Simulation summary

[r2SCAN+rVV10] clean Si(001)-(2×1) surface, ε_xx = ε_yy = −1.5%, reaction GeH4(g) → GeH3* + H* (dissociative adsorption) at the two atoms of one dimer (bare Si and bare Si), in-plane supercell area 2.29 nm²: transition-state interatomic distance of the Ge–Si bond made in the reaction = 2.95 Å, transition-state interatomic distance of the H–Si bond made in the reaction = 1.59 Å, transition-state interatomic distance of the Ge–H bond broken in the reaction = 1.84 Å, ν_i(TS), lower bound = 215 1/cm